First-principles data

When La4FeRu3As4O4 (P-4m2) is calculated with HSE06, the calculated band gap is 0.00 eV.

When the Ni-Cu-Al compound NiCu2Al6 (Immm) is calculated with r2SCAN, the calculated band gap is 0.00 eV.

When C24H23NO5S (P1) is calculated with HSE06, the calculated band gap is 2.99 eV.

We ran r2SCAN on the La-Mg-Pt-Al compound LaMgPt2Al2 (P-3m1) and found that its calculated band gap is 0.00 eV.

We ran GW (G₀W₀@r2SCAN) on Te2SO7 (Pmn21) and found that its calculated band gap is 5.20 eV.

When the strontium scandium neptunium oxide SrScNpO6 (P-31c) is calculated with HSE06, the calculated band gap is 3.14 eV.

When the potassium zinc manganese fluoride K3ZnMn2F9 (P-3m1) is calculated with HSE06, the calculated band gap is 4.94 eV.

We ran HSE06 on Ta3P6TeO24 (R3) and found that its calculated band gap is 0.94 eV.